B-decorated W Σ5(310) grain boundary (one B atom in each of interstitial voids 1 and 2) by PET-MAD (a learned potential) → average segregation energy per defect -3.09 eV, excess volume V_ex 0.873 Å